Crystal; Case; Functional; Remark; Result
P-4m2 Si3Ge doped with 1.5×10²¹ cm⁻³ As (12.5% of the Ge sites); ordered alloy, periodic dopants in charge state q = 0, undoped lattice parameters from r2SCAN; r2SCAN; the same calculation in HSE06 missed its lab check; relative shift in the optical (conductivity) effective mass caused by the spin–orbit interaction (undoped host, rigid-band model, matched electron concentration) 0.0 %
2H-MoTe2 (P63/mmc) with 12.5% of the Mo atoms replaced by Ta (1.6×10²¹ cm⁻³); layered bulk, ordered array of neutral dopants, undoped r2SCAN+rVV10 cell; r2SCAN on r2SCAN+rVV10 geometries; the same calculation in HSE06 missed its lab check; change in conductivity effective mass on including SOC (pristine host, rigid-band model, same hole density) 11 %
2H-MoS2 (P63/mmc) with 12.5% of the Mo atoms replaced by Re (2.3×10²¹ cm⁻³); layered bulk, ordered array of neutral dopants, undoped r2SCAN+rVV10 cell; r2SCAN on r2SCAN+rVV10 geometries; the same calculation in HSE06 missed its lab check; relative shift in the optical (conductivity) effective mass caused by the spin–orbit interaction (undoped host, rigid-band model, matched electron concentration) 1 %
InAs (F-43m) with Si on 3.7% of the As sites (6.6×10²⁰ cm⁻³); periodic array of neutral dopants, at the undoped r2SCAN+rVV10 lattice; r2SCAN; the same calculation in HSE06 missed its lab check; change in conductivity effective mass on including SOC (pristine host, rigid-band model, same hole density) 23 %
SnO2 (P42/mnm) with Br on 2.08% of the O sites (1.1×10²¹ cm⁻³); periodic array of neutral dopants, at the undoped r2SCAN lattice, site symmetry m; r2SCAN; "the same calculation in HSE06 missed its lab check; another form is close in energy, and other methods may prefer it"; relative shift in the optical (conductivity) effective mass caused by the spin–orbit interaction (undoped host, rigid-band model, matched electron concentration) 0.0 %
Br-substituted SnO2 (P42/mnm, O-site dopant fraction x = 3.12%, N_Br = 1.7×10²¹ cm⁻³); periodic array of neutral dopants, at the undoped r2SCAN lattice, site symmetry m; r2SCAN; "the same calculation in HSE06 missed its lab check; another form is close in energy, and other methods may prefer it"; relative shift in the optical (conductivity) effective mass caused by the spin–orbit interaction (undoped host, rigid-band model, matched electron concentration) 0.0 %
InAs (F-43m) with C on 3.12% of the As sites (5.6×10²⁰ cm⁻³); periodic array of neutral dopants, at the undoped r2SCAN+rVV10 lattice; r2SCAN; the same calculation in HSE06 missed its lab check; change in conductivity effective mass on including SOC (pristine host, rigid-band model, same hole density) 24 %
InAs (space group F-43m) doped with 6.6×10²⁰ cm⁻³ Be occupying 3.7% of the In sublattice; neutral dopants in a periodic supercell, undoped r2SCAN+rVV10 lattice parameters; r2SCAN; the same calculation in HSE06 missed its lab check; change in conductivity effective mass on including SOC (pristine host, rigid-band model, same hole density) 23 %
Mg-doped InAs (F-43m, 6.25% of In sites substituted, 1.1×10²¹ cm⁻³); neutral dopants in a periodic supercell, undoped r2SCAN+rVV10 lattice parameters; r2SCAN; the same calculation in HSE06 missed its lab check; change in conductivity effective mass on including SOC (pristine host, rigid-band model, same hole density) 20 %
GaAs (F-43m) with S on 3.12% of the As sites (6.9×10²⁰ cm⁻³); periodic array of neutral dopants, at the undoped r2SCAN lattice; r2SCAN; the same calculation in HSE06 missed its lab check; relative shift in the optical (conductivity) effective mass caused by the spin–orbit interaction (undoped host, rigid-band model, matched electron concentration) 0.0 %
Si (Fd-3m) substitutionally doped with 1.5×10²¹ cm⁻³ Sb (3.12 at.%); periodic neutral impurities, r2SCAN lattice of the undoped host; r2SCAN; the same calculation in HSE06 missed its lab check; relative shift in the optical (conductivity) effective mass caused by the spin–orbit interaction (undoped host, rigid-band model, matched electron concentration) 0.0 %
antimony-doped 4H-SiC (P6_3mc) containing 3.0×10²¹ cm⁻³ of substitutional Sb_Si (6.25% of that sublattice); periodic array of neutral dopants, site beside 4 C (quasi-cubic), at the undoped r2SCAN lattice, site symmetry 3m; r2SCAN; "the same calculation in HSE06 missed its lab check; another form is close in energy, and other methods may prefer it"; relative shift in the optical (conductivity) effective mass caused by the spin–orbit interaction (undoped host, rigid-band model, matched electron concentration) 0.0 %
P-doped Si3Ge (P-4m2) with 12.5% of the Ge sites substituted (1.5×10²¹ cm⁻³); ordered alloy, periodic dopants in charge state q = 0, undoped lattice parameters from r2SCAN; r2SCAN; the same calculation in HSE06 missed its lab check; relative shift in the optical (conductivity) effective mass caused by the spin–orbit interaction (undoped host, rigid-band model, matched electron concentration) 0.0 %
P-doped 3C-SiC (F-43m) with 3.7% of the C sites substituted (1.8×10²¹ cm⁻³); periodic neutral impurities, r2SCAN lattice of the undoped host; r2SCAN; the same calculation in HSE06 missed its lab check; relative shift in the optical (conductivity) effective mass caused by the spin–orbit interaction (undoped host, rigid-band model, matched electron concentration) 0.0 %
In2O3:H (Ia-3, 4.17% of O sites, [H] = 1.9×10²¹ cm⁻³); periodic neutral impurities, r2SCAN lattice of the undoped host; r2SCAN; the same calculation in HSE06 missed its lab check; relative shift in the optical (conductivity) effective mass caused by the spin–orbit interaction (undoped host, rigid-band model, matched electron concentration) 0.0 %
heavily antimony-doped 3C-SiC (F-43m) with 0.926% silicon-site substitution (4.5×10²⁰ cm⁻³); periodic neutral impurities, r2SCAN lattice of the undoped host; r2SCAN; the same calculation in HSE06 missed its lab check; relative shift in the optical (conductivity) effective mass caused by the spin–orbit interaction (undoped host, rigid-band model, matched electron concentration) 0.0 %
2H-MoSe2 (P63/mmc) with Cl on 2.08% of the Se sites (6.7×10²⁰ cm⁻³); bulk layered crystal, periodic array of neutral dopants, at the undoped r2SCAN+rVV10 lattice; r2SCAN on r2SCAN+rVV10 geometries; the same calculation in HSE06 missed its lab check; relative shift in the optical (conductivity) effective mass caused by the spin–orbit interaction (undoped host, rigid-band model, matched electron concentration) 0.0 %
InAs (F-43m) with Se on 3.12% of the As sites (5.6×10²⁰ cm⁻³); periodic array of neutral dopants, at the undoped r2SCAN+rVV10 lattice; r2SCAN; the same calculation in HSE06 missed its lab check; relative shift in the optical (conductivity) effective mass caused by the spin–orbit interaction (undoped host, rigid-band model, matched electron concentration) 0.0 %
Ta-substituted 2H-WS2 (P63/mmc, 2% of W replaced, N_Ta = 3.7×10²⁰ cm⁻³); layered bulk, ordered array of neutral dopants, undoped r2SCAN+rVV10 cell; r2SCAN on r2SCAN+rVV10 geometries; the same calculation in HSE06 missed its lab check; change in conductivity effective mass on including SOC (pristine host, rigid-band model, same hole density) 0.0 %
3C-SiC (F-43m) with Sb on 3.12% of the C sites (1.5×10²¹ cm⁻³); periodic array of neutral dopants, at the undoped r2SCAN lattice; r2SCAN; the same calculation in HSE06 missed its lab check; relative shift in the optical (conductivity) effective mass caused by the spin–orbit interaction (undoped host, rigid-band model, matched electron concentration) 0.0 %
InP (space group F-43m) doped with 3.1×10²⁰ cm⁻³ Mg occupying 1.56% of the In sublattice; neutral dopants in a periodic supercell, undoped r2SCAN+rVV10 lattice parameters; r2SCAN; the same calculation in HSE06 missed its lab check; change in conductivity effective mass on including SOC (pristine host, rigid-band model, same hole density) 14 %
InAs (F-43m) with Cd on 6.25% of the In sites (1.1×10²¹ cm⁻³); periodic array of neutral dopants, at the undoped r2SCAN+rVV10 lattice; r2SCAN; the same calculation in HSE06 missed its lab check; change in conductivity effective mass on including SOC (pristine host, rigid-band model, same hole density) 20 %
heavily bismuth-doped 3C-SiC (F-43m) with 1.56% carbon-site substitution (7.6×10²⁰ cm⁻³); periodic neutral impurities, r2SCAN lattice of the undoped host; r2SCAN; the same calculation in HSE06 missed its lab check; relative shift in the optical (conductivity) effective mass caused by the spin–orbit interaction (undoped host, rigid-band model, matched electron concentration) 0.0 %
Bi-doped 3C-SiC (F-43m) with 3.7% of the C sites substituted (1.8×10²¹ cm⁻³); periodic neutral impurities, r2SCAN lattice of the undoped host; r2SCAN; the same calculation in HSE06 missed its lab check; relative shift in the optical (conductivity) effective mass caused by the spin–orbit interaction (undoped host, rigid-band model, matched electron concentration) 0.0 %